DFT results

[r2SCAN, Reuss's bound at 300 K] monoclinic AlNbO3 [C2/m, No. 12]: Reuss bulk modulus KR at 300 K (r2SCAN) = 197.0 GPa
[r2SCAN, Reuss's bound at 300 K] FeSi-type RuSi: Reuss bulk modulus KR at 300 K (r2SCAN) = 215.5 GPa
[r2SCAN, Reuss's bound at 300 K] orthorhombic Hf3ZrNb2Al2 [Pmmm, No. 47]: Reuss bulk modulus KR at 300 K (r2SCAN) = 119.7 GPa
[r2SCAN, Reuss's bound at 300 K] hexagonal BaLa4Si3O13 [P63, No. 173]: Reuss bulk modulus KR at 300 K (r2SCAN) = 115.7 GPa